* In2NAs (space group R3m): PBEsol (remark: doubtful) intrinsic resistivity at 300 K 67.7 μΩ·cm
* barium indium zinc germanide BaInZn2Ge (space group Imm2, orthorhombic): PBEsol intrinsic resistivity at 300 K 26.6 μΩ·cm
* lanthanum copper germanide La2Cu3Ge (space group Pmm2, orthorhombic): PBEsol intrinsic resistivity at 300 K 56.9 μΩ·cm
* VWCN (space group Pm, monoclinic), cell parameters taken from TaWCN: PBEsol (remark: doubtful) intrinsic resistivity at 300 K 28.7 μΩ·cm
* strontium palladium ruthenium germanide SrPdRuGe2 (space group I-4m2, tetragonal): PBEsol intrinsic resistivity at 300 K 17.5 μΩ·cm
* BaY3Al8 intermetallic (space group P3m1, trigonal): r²SCAN intrinsic resistivity at 300 K 48.9 μΩ·cm
* SrRh2B2N (space group I4/mmm, tetragonal): r²SCAN intrinsic resistivity at 300 K 14.5 μΩ·cm
* PdNi3Si4 (space group Amm2), -2% biaxial strain in the (100) plane: PBEsol intrinsic resistivity at 300 K 12.0 μΩ·cm
* HfZrAu2 intermetallic (space group P4mm, tetragonal): r²SCAN intrinsic resistivity at 300 K 16.9 μΩ·cm
* PdAuCuZn (space group Pmmm): r²SCAN intrinsic resistivity at 300 K 5.0 μΩ·cm
* Rh3Zn intermetallic (space group P6_3/mmc, hexagonal), cell parameters taken from Cu3Zn: r²SCAN intrinsic resistivity at 300 K 18.0 μΩ·cm
* HfVCS (space group P-6m2, hexagonal), cell parameters taken from HfNbCS: PBEsol intrinsic resistivity at 300 K 89.9 μΩ·cm
* Mg2AuSn intermetallic (space group P4/mmm, tetragonal): PBEsol intrinsic resistivity at 300 K 7.9 μΩ·cm
* AlSc2In intermetallic (space group Pmmm, orthorhombic): r²SCAN (remark: doubtful) intrinsic resistivity at 300 K 26.4 μΩ·cm
* hafnium zirconium niobium nitride HfZrNbN3 (space group P6_3mc, hexagonal): r²SCAN intrinsic resistivity at 300 K 44.6 μΩ·cm
* Y4AsS3 (space group I4/mmm, tetragonal): PBEsol intrinsic resistivity at 300 K 19.6 μΩ·cm